Computed values

Q: What does DFT-LDA give for CuCN2 in Cmcm?
A: The near-Fermi-level density of states (DOS, window half-width ≈ 0.4 eV) is 0.545 states/eV per atom.

Task: estimate the r2SCAN meta-GGA result for OSc₂Se in R-3m.
Answer: near-Fermi-level density of states (DOS, window half-width ≈ 0.4 eV) 0.298 states/eV per atom and highest Gamma-point phonon wavenumber of the calculated cell 362.7 cm-1